{"formula": "KPu2S3", "sg": "P63/mmc", "xc": "r2SCAN+rVV10", "cell volume per atom [Å³ per atom]": 25.2}